Simulation summary

Mg2Zr2PdAuIn2 (space group P-4m2)
functional: SevenNet-l3i5 (machine-learned potential)
volume per atom: 20 Å³/atom

SnCu5 (space group R32)
functional: mTASK
electronic density of states near the Fermi level (within about 0.2 eV): 0.251 states/eV per atom